First-principles data

formula & symmetry & functional & remark & result \\
\hline
ordered Sn$_{0.5}$Ge$_{0.5}$S & #63 & r²SCAN+rVV10 & - & total magnetic moment per atom 0.00 μB per atom \\
CaBeO$_{2}$ & #152 & r2SCAN & - & formation energy from the elements -3.06 eV atom⁻¹ \\
ZnCrRhO$_{4}$ & #91 & r²SCAN+U & - & maximum on-site magnetic moment 2.44 μ_B; μ$_{0M}$ 0.00 T; energy gain of the FM state over the most stable alternative spin configuration -7 meV per magnetic atom \\
Sc$_{3}$H$_{2}$S$_{2}$ & #166 & r2SCAN & - & theoretical density 3.41 g cm⁻³; E$_{compound}$ − E$_{competing}$ phases 1 meV/atom; E$_{coh}$ 4.76 eV atom⁻¹; N(E$_{F}$) 0.35 per eV per atom \\
NaFeS$_{2}$ & #122 & r2SCAN & - & bulk modulus B$_{0}$ 38 GPa \\
CdGeTe$_{2}$ & #156 & r²SCAN+rVV10 & - & bulk modulus B$_{0}$ 41 GPa \\
MoAlGe & P3212 & r²SCAN, with independent particles & - & 365 nm k value of the film 2.34; refractive index n of the film at 365 nm 3.88 \\
Ag$_{3}$Ge$_{5}$P$_{6}$ (411) surface & #217 & r²SCAN+rVV10 & perhaps lowered by a distortion & E$_{surf}$ 1.10 J/m² \\